First-principles data

Within DFT-r2SCAN, an O atom (neighbours Ga at 1.96 Å (which has 4 O), In at 2.07 Å (5 O), In at 2.08 Å (5 O); 3.62 Å from the defect) at interstitial H (charge -1; as H on metal; nearest metals Ga at 1.7 Å, In at 2.3 Å, Ga at 2.9 Å, Ga at 3.2 Å and In at 3.3 Å) in amorphous In-Ga oxide (In:Ga = 3:1) (remark: such values missed their lab check; a learned potential made the glass; usually not the lowest form at this charge; the sign means little, as η is near 1) is found to have an electric quadrupole coupling constant C_Q of the O-17 nucleus of -3.25 MHz and an asymmetry parameter of the nuclear quadrupole interaction of 0.98.
A Ga atom (bonded to 4 O at 1.76 to 2.14 Å) in amorphous form of Ga₂O₃ (melt-quench model no. 5, without defects) was studied in LAK on r2SCAN geometries (remark: such values missed their lab check; a learned potential made the glass), where its C_Q(⁷¹Ga) equals 39.7 MHz.
Within RPBE-D3//r2SCAN+rVV10, SiHMe3 adsorbed on hydroxylated wurtzite ZnO(10-10), with 3.0 terminal OH, 3.0 bridging OH and 3.0 H2O per nm² (coverage 0.75 per nm², intact) (remark: not checked against measurements) is found to have a ΔE_ads (negative means binding) of -0.53 eV.
An added Si atom (bonded to 8 Mo at 2.47 to 3.05 Å; 0.4 Å into the electrode from the electrode's outer plane) at Si on Mo's site (0.4 Å into the electrode from the electrode's outer plane) in a stack of sandwich of m-phase HfO₂(010) between molybdenum (110) slabs (oxygen content raised by 5.6 atoms per nm²) was studied in r2SCAN ΔSCF (remark: atoms' shifts narrowly missed their lab check; one small model of the interface; includes a wider rearrangement of the stack), where its Si 2p core-electron binding energy (CEBE) from the Fermi level, with one-line calibration to experiment equals 99.15 eV.
the reaction Ru(cyclo[CCHCHCHCH])(Cp)* → Ru(Cp)* + cyclo[CCHCHCHCH]* on Al/Ru-terminated RuAl(110) was studied in rev-vdW-DF2 (remark: this method missed its lab check; an adsorbate's ring lies on the surface, and has nearly left its metal; the barrier may be too low, as DFT didn't follow the whole path), where its energy barrier for the surface reaction from the adsorbed initial state equals 0.75 eV.
An ordered monolayer of the alcohol C8H18O (R-OH → RO* + ½ H2, R = octyl) on bare Pt(111) (5 molecules per nm², 1 per cell) was studied in optB88-vdW on rev-vdW-DF2 geometries (remark: this kind of calculation missed its lab check; such changes were mostly too negative; noisy by about 0.05 eV), where its work function difference (coated minus uncoated) equals -1.22 eV.
Within DFT-r2SCAN, an extra Mo atom in amorphous Hf2Si2O5N2 (charge +1, mean over cells' lowest sites) (remark: this method missed its lab check; a learned potential made the glass) is found to have a nearest-neighbour distance from Mo of 2.06 Å.
Within DFT-r2SCAN, the Al-H pair (Al_Zr–Hᵢ) in hafnium zirconate (space group Pc, monoclinic) (spin magnetic moments of 0 and 1 μB in charge states 0 and -1, respectively) (remark: one charge is never the lowest (negative U); one charge would lose its carrier to a band; from an extrapolated curve; such barriers missed their lab check, and real ones can be far lower) is found to have a classical electron trapping barrier from configuration-coordinate potential energy curves, defect charge 0 before capture of 0.25 eV and a ΔEb for e⁻ capture (Marcus), initial charge state 0 of 0.26 eV.
Within rev-vdW-DF2, the reaction SiICH3* → SiCH3* + I* on Si-terminated Mo5Si3(110) (remark: not checked against measurements) is found to have a ΔEr (each adsorbed species calculated separately) of -0.68 eV.
Within G0W0@ωB97X-D3(BJ)//ωB97X-D3(BJ), gaseous MoMeCl2 (name: dichloro(methyl)molybdenum) (remark: not checked against measurements) is found to have a binding energy of occupied level 1 counted down from the HOMO, degenerate levels counted once of 8.7 eV, a binding energy of occupied level 2 counted down from the HOMO, degenerate levels counted once of 9.2 eV, a binding energy of occupied level 3 counted down from the HOMO, degenerate levels counted once of 9.2 eV, a binding energy of occupied level 4 counted down from the HOMO, degenerate levels counted once of 11.0 eV, a binding energy of occupied level 5 counted down from the HOMO, degenerate levels counted once of 11.2 eV and a binding energy of occupied level 6 counted down from the HOMO, degenerate levels counted once of 11.9 eV.
Within collision-limit rate theory on PW6B95-D3(BJ)//ωB97X-D3(BJ), TiH₂I₂ + H₂ → TiH₃I + HI (gas-phase protonolysis) (remark: the same calculation in ωB97M-V missed its lab check on rates; no saddle was found, and the real rate may be far lower) is found to have a decadic logarithm of an upper limit on the reaction rate constant in cm³ per molecule per second at 100 °C in the high-pressure limit of -34.8, a decadic logarithm of an upper limit on the reaction rate constant in cm³ per molecule per second at 200 °C in the high-pressure limit of -29.2, a decadic logarithm of an upper limit on the reaction rate constant in cm³ per molecule per second at 300 °C in the high-pressure limit of -25.5 and a decadic logarithm of an upper limit on the reaction rate constant in cm³ per molecule per second at 400 °C in the high-pressure limit of -22.9.
Ge–O bond cleavage in Ge(OH)₃-OSiH₃ (a cluster model of SiGe oxide) by H₃PO₄ in aqueous solution (1 M etchant, 4 more waters treated explicitly, associative channel) was studied in B3LYP-D4/C-PCM (remark: this method missed its lab check), where its Gibbs free energy increase at 25 °C between the two points that define the ωB97M-V barrier equals 33.1 kJ/mol.
Within rev-vdW-DF2, the reaction 3 MoO2Cl2(g) + 4 N2H4(g) → Mo(s) + 2 MoOCl3(g) + 4 H2(g) + 4 N2(g) + 4 H2O(g) (remark: this method missed its lab check, putting depositions too far uphill) is found to have an electronic contribution to the reaction energy of -0.17 eV, a reaction Gibbs energy at 200 °C with all gaseous species at partial pressures of 1 bar of -6.05 eV, a reaction Gibbs energy at 300 °C with all gaseous species at partial pressures of 1 bar of -7.02 eV and a reaction Gibbs energy at 400 °C with all gaseous species at partial pressures of 1 bar of -8.02 eV.
Within ωB97M-V/SMD//B3LYP-D4, hydrolysis of the Si–N bond in the SiCN cluster model SiF₃-NHSi(CH₃)₃ by H2O in aqueous solution (model with 3 extra explicit waters, reacting associatively in pure water) (remark: this method missed its lab check; in ωB97M-V/SMD it lies below a neighboring minimum, so is no barrier from that side) is found to have a ΔG of TS2 vs. separated reactants (H transfer, 25 °C) of 25.2 kJ/mol and a ΔG‡ for H transfer via TS3 measured from the separated reactants at 25 °C of 20.5 kJ/mol.
The Sn-Ta pair (SnHf–TaHf) in baddeleyite-type hafnium(IV) oxide (spin magnetic moments of 1 and 0 μB in charge states 0 and -1, respectively) was studied in DFT-r2SCAN (remark: one charge is never the lowest (negative U); such barriers missed their lab check, and real ones can be far lower), where its ΔEb for e⁻ capture (Marcus), initial charge state 0 equals 0.01 eV.
Ti on Ga's site with added H near the interface of amorphous Al2O3 on β-Ga2O3(-201) (site 2.3 Å deep in the β-Ga₂O₃ layer from interface 1) was studied in TASK (remark: one site in one model; a metastable level in HSE06; its depth differs with its charge; not checked against measurements), where its ε(+1/0) − E_VBM(β-Ga₂O₃) equals 3.83 eV and its ε(0/-1) − E_VBM(β-Ga₂O₃) equals 3.80 eV.